Calculated properties

bare amorphous InGaZnO4, etch step NF3(g) → F (on 2 Zn) + NF2 (on 1 O) (NF3 breaking its N-F bond), 1.16 nm² cell / transition-state theory on r2SCAN+rVV10 (remark: not checked against measurements; one patch of a glass that a learned potential made) / log10 of the reaction rate per free site in s⁻¹ from the gas phase at 1 Torr and 250 °C 3.8 / log10 of the reaction rate per free site in s⁻¹ from the gas phase at 1 Torr and 600 °C 3.2 / common logarithm of the rate coefficient in s⁻¹ for crossing the barrier from the adsorbed state at 25 °C 8.8 / common logarithm of the rate coefficient in s⁻¹ for crossing the barrier from the adsorbed state at 250 °C 10.3 / common logarithm of the rate coefficient in s⁻¹ for crossing the barrier from the adsorbed state at 600 °C 11.2
surface reaction MoCl$_{5}$* + SiI$_{3}$* → MoCl$_{4}$* + SiClI$_{3}$* on an Mo/Si-terminated (110) slab of tetragonal MoSi$_{2}$ / harmonic transition-state theory on rev-vdW-DF2 (remark: this method missed its lab check on barriers) / log₁₀(k$_{1}$/s⁻¹), forward step, per site with θ = 1 for each adsorbed reactant, T = 200 °C 1.7 / log₁₀(k$_{1}$/s⁻¹), forward step, per site with θ = 1 for each adsorbed reactant, T = 300 °C 3.6 / log₁₀(k$_{1}$/s⁻¹), forward step, per site with θ = 1 for each adsorbed reactant, T = 400 °C 5.0 / common logarithm of the rate constant of the back reaction in s⁻¹ per site, at 300 °C and unit coverages 3.4
a Si dangling bond (backed by three Si) near the interface of HfO2 on Si(001), 0.7 Å into the Si from interface 2, the lower (001) face of Si against HfO2, total charge 0, reaction: Si-H + HF → Si-F + H2 / r2SCAN+rVV10 (remark: one path at one site in one model; not checked against measurements) / IS energy vs. isolated neutral passivated site + HF(g) -0.77 eV / E(TS) w.r.t. isolated passivated site (q = 0) + gas-phase HF 0.79 eV / energy of the final state with respect to the neutral passivated site alone and a free HF molecule -1.52 eV / asymptotic reaction energy (separated reactants to separated products) -1.43 eV
parallel heterobilayer of MgCl$_{2}$ on HfS$_{2}$ with AbC AbC stacking, stacking listed bottom to top, anions in uppercase, layers strained to a common in-plane lattice constant / r2SCAN+rVV10 (remark: not checked against measurements) / valence band maximum at the Γ point with respect to the top-surface vacuum level -6.627 eV / layer-resolved VBM weight (layer 1, numbered bottom to top) 100 % / layer-resolved VBM weight (layer 2, numbered bottom to top) 0.00 % / M-point conduction-band minimum (CBM) measured from the upper-surface vacuum level -5.031 eV / fraction of the CBM probability density in layer 1 from the bottom 100 % / fraction of the CBM probability density in layer 2 from the bottom 0.00 %
gaseous Mo(N(CH3)2)3I / ωB97M-V//ωB97X-D3(BJ) / lowest-energy spin multiplicity 1
zinc-blende ZnSe, $\mathrm{Fe_{Zn}}$ center, M$_{tot}$ = 5 μ_B at q = +1, M$_{tot}$ = 4 μ_B at q = 0 / DFT-r2SCAN (remark: such energies were too low in their lab check) / vertical emission energy for radiative capture of an electron by the defect in charge state +1 1.24 eV / vertical optical transition energy for electron ionization at q = 0 1.64 eV / photon energy of vertical emission on hole capture at charge 0, if radiative 0.23 eV / vertical valence-band-to-defect transition energy, initial charge +1 0.63 eV
β-Si3N4(0001) with 6.0 NH2 and 6.0 NH per nm², band of the Hf-N stretch of N bonded to two C and Hf (mixed with the rock of CH3 bonded to N; one mode per cell) at the reacting site after the step N-H* + Hf(NMe2)4 → N-Hf(NMe2)3* + HNMe2, 1.5 nm² cell / DFT-PBEsol (remark: such values missed their lab check in r2SCAN+rVV10; the product may have lower forms; less sure, as it couples to atoms that were held) / harmonic wavenumber 512 cm^-1
MoS$_{2}$ (2H polytype, P63/mmc) containing 7.7×10²⁰ Fe atoms per cm³ on 4.17% of its Mo lattice sites, bulk layered crystal, periodic neutral dopants, undoped r2SCAN+rVV10 lattice, site symmetry mm2, no SOC / LAK on r2SCAN+rVV10 geometries (remark: not checked against measurements; another form is close in energy, and other methods may prefer it) / projection of the CBM state onto Fe 7.1 % / energy of the minority-spin conduction band edge relative to the majority-spin edge -0.074 eV